DFT results

GGA-PBE run on monoclinic Sn2Pb5S4Se3 (space group C2), As_S center (site 1 of 4), sublattice concentration 1/8 (remark: doubtful: it includes the strain energy of another functional's geometry) finished: substitution energy E_sub = 1.16 eV
LDA run on rhombohedral Ge3Si3N8 (space group R3), Ga_Si center, sublattice concentration 1/6 (remark: doubtful: it includes the strain energy of another functional's geometry) finished: substitution energy E_sub = 3.02 eV
LDA run on orthorhombic Sc3GaN4 (space group Pmm2), Si_Ga center, sublattice concentration 1/4 (remark: doubtful: it includes the strain energy of another functional's geometry) finished: substitution energy E_sub = -0.67 eV
GGA-PBE run on molybdenum disulphide, Sb_Mo center in a sheet, sublattice concentration 1/12 finished: substitution energy E_sub = 5.30 eV
r²SCAN run on tetragonal IrZr2 (space group I4/mcm), Cu_Ir center, sublattice concentration 1/8 finished: substitution energy E_sub = 2.02 eV
GGA-PBE run on ZrO2 (space group P42/nmc), In substituting for Zr, 1 in 8 finished: substitution energy E_sub = 7.82 eV
GGA-PBE run on KAu4Sn2 (space group I4/mcm), Rb substituting for K, 1 in 4 (remark: doubtful) finished: substitution energy E_sub = 0.10 eV
PW91 run on trigonal InSc2N3 (space group P-3m1), Al_In center, sublattice concentration 1/6 (remark: doubtful: it includes the strain energy of another functional's geometry) finished: substitution energy E_sub = -2.46 eV
revTPSS run on tetragonal TlPt5Si (space group P4/mmm), Pb_Tl center, (001) biaxial strain ε_∥ = +2.25% (ordered-cell indexing), 1 of 4 sublattice sites (remark: doubtful: it includes the strain energy of another functional's geometry) finished: substitution energy E_sub = -0.48 eV
PET-OMat-S (machine-learned potential) run on GeSi3 (space group Pm), P substituting for Si (site 2 of 9), 1 in 18 finished: substitution energy E_sub = 0.21 eV
GGA-PBEsol run on trigonal tin carbide (space group P3m1), Ga_Sn center (site 1 of 5), sublattice concentration 1/15 finished: substitution energy E_sub = 0.27 eV
PBE+D3(BJ) run on monoclinic BiSb3Se3Te3 (space group Cm), P_Se center (next to 3 Sb), sublattice concentration 1/9 finished: substitution energy E_sub = 1.17 eV
GGA-PBEsol run on hexagonal tungsten mononitride (space group P63/mmc), Sn_W center (site 1 of 2), sublattice concentration 1/16 (remark: doubtful) finished: substitution energy E_sub = 3.94 eV
MACE-MPA-0 (machine-learned potential) run on cubic AlCuCo (space group F-43m), Cd_Al center, sublattice concentration 1/8 finished: substitution energy E_sub = 1.21 eV
PET-OMat-S (machine-learned potential) run on monoclinic Hg4MgS5 (space group Cm), Sb_Hg center (site 1 of 4), sublattice concentration 1/12 finished: substitution energy E_sub = 0.65 eV
SevenNet-0 (machine-learned potential) run on tetragonal zirconium nitride (space group I4/mmm), vanadium replacing Zr, biaxial ε_∥ = +3% on (001), doping level 1/16 finished: substitution energy E_sub = 2.45 eV